- SnGe4Si4C3 (Cm): MACE-MPA-0 (machine-learned potential) (remark: doubtful: it relaxed to a cell whose proportions differ from the given one's by over 8%) volume 16.6 Å³ per atom
- barium hafnium oxide BaHfO<sub>2</sub> (R3m, #160), (11-20) surface plane, 5.5 Å film: PBEsol electron affinity 2.21 eV
- hafnium titanium germanide HfTiGe<sub>2</sub> (Amm2, #38), (010) surface plane, 3.8 Å film: PBEsol density of states within about 0.2 eV of the Fermi level 1.246 states/eV per atom
- indium gallium aluminum nitride In<sub>2</sub>Ga<sub>3</sub>Al<sub>3</sub>N<sub>8</sub> (Pm, #6), Mn incorporated on the Al sublattice (site 2 of 3), 1 in 6: PET-OMat-S (machine-learned potential) substitution energy 3.19 eV
- Ga4AlPAs4 (Cm), (010) surface, 7.9 Å film: r²SCAN (remark: doubtful: it includes the strain energy of another functional's geometry) surface energy 0.77 J/m²
- α-ClCs (110) (Pm-3m, #221), 17.3 Å film: PBEsol ionization potential 5.45 eV [experiment: ClCs (Pm-3m): ionisation energy 7.71 eV (photoelectric threshold)]
- NiCu<sub>6</sub> intermetallic (C2/m, #12), (100) surface plane, 12.4 Å film: PBEsol work function 4.72 eV
- manganese cobalt aluminum silicide MnCoAlSi (F-43m, #216), (110) surface plane, 7.9 Å film: PBEsol (remark: doubtful) work function 4.86 eV
- Ba<sub>2</sub>I<sub>2</sub>O (Ibam, #72), neutral I-site vacancy, 30-atom cell: PBE+D3 net spin moment of the cell 0.988 μB, largest spin moment on one atom 0.252 μB
- Nb2S2TeSe, sheet: LDA work function 5.74 eV
- Al<sub>3</sub>As<sub>3</sub>B<sub>2</sub>P<sub>2</sub> (11-20) (R3m, #160), 3.7 Å film: MACE-MPA-0 (machine-learned potential) surface energy 0.49 J/m²
- yttrium oxide Y<sub>2</sub>O<sub>3</sub> (R-3c, #167), (0001) surface plane, 5.0 Å film: WC calculated smallest direct gap 3.074 eV [experiment: bulk Y2O3 (Ia-3): band gap 5.6 eV (approximate value)]
- CdS<sub>2</sub>Se<sub>2</sub>Zn<sub>3</sub> (Pm, #6): PBE bulk modulus 58 GPa
- GeSiSn<sub>2</sub> (P3m1, #156), neutral interstitial Ge, 32-atom cell, from the pure elements: LDA (remark: doubtful) formation energy 1.50 eV
- Y5Si3 (P63/mcm): PBEsol density of states within about 0.4 eV of the Fermi level 0.677 states/eV per atom
- Ba3ZrTi2O9 (P-3m1), neutral Ba vacancy (site 2 of 2), 30-atom cell: PBEsol mean outward shift of the defect site's first shell of neighbours 0.026 Å, largest shift of a host atom 0.157 Å
- InSSe<sub>2</sub>Y, Ca incorporated on the Y sublattice in a sheet, 25% Ca: r²SCAN (remark: doubtful) work function 7.60 eV
- PbCdS2 (R-3m), (11-20) surface, 8.0 Å film: PBEsol electron affinity 3.60 eV
- HLiO (P4/nmm, #129), 2D form, 3 layers: PBE+D3(BJ) electron affinity 1.04 eV
- C<sub>2</sub>SiSn (11-20) (R3m, #160), 6.6 Å film: PBEsol ionization potential 5.05 eV
- tetragonal InSe<sub>2</sub>Tl (101) (I4/mcm, #140), 7.8 Å film: HSE06@PBE electron affinity 3.41 eV
- AlAs<sub>3</sub>GaIn<sub>2</sub>Sb (Cm, #8): PBEsol volume 26.9 Å³ per atom
- GaInSSe (R3m, #160), 2D form, 2 layers: PBE+D4 (remark: doubtful) ionization potential 5.96 eV
- SiGe (P3m1): LDA lattice constant a 3.880 Å, lattice constant c 19.24 Å